DFT results

hexagonal LiCdC12 (space group P6/mmm, #191) / DFT-r2SCAN / density of states within about 0.4 eV of the Fermi energy 0.125 states/eV per atom
AuAg9In2 (space group Cmmm), -0.8% uniaxial strain along [100] / r2SCAN+rVV10 / density of states within about 0.4 eV of the Fermi energy 0.276 states/eV per atom
monoclinic Mo3W5N8 (space group C2/m, #12), [001] axis strained uniaxially by +1.2% / TPSS / density of states within about 0.4 eV of the Fermi energy 0.443 states/eV per atom / energy relative to the unstrained structure 3.093 meV/atom / uniaxial tensile stress (negative in compression) 8.628 GPa
Mn2PtGa (space group Pmmm) / DFT (LDA) / density of states within about 0.4 eV of the Fermi energy 0.897 states/eV per atom / largest on-site spin moment 2.758 μB
trigonal WMoN2 (space group P3m1, #156), P3m1 ordered phase, 12% dissimilar pairs / rev-vdW-DF2 / density of states within about 0.4 eV of the Fermi energy 0.381 states/eV per atom
trigonal Hf3ZrNb2N6 (space group P3m1, #156), under biaxial strain of +2.4% in the (0001) plane / DFT-r2SCAN / density of states within about 0.4 eV of the Fermi energy 0.382 states/eV per atom / mean in-plane stress σ_∥ (positive = tensile) 10.13 GPa
monoclinic TaNbO4 (space group P21/c, #14), under biaxial strain of -0.5% in the (010) plane / DFT-PBE / density of states within about 0.4 eV of the Fermi energy 0.442 states/eV per atom / energy relative to the unstrained structure 0.547 meV/atom / mean in-plane stress σ_∥ (positive = tensile) -1.245 GPa
C14 TiMn2 / revTPSS / density of states within about 0.4 eV of the Fermi energy 1.263 states/eV per atom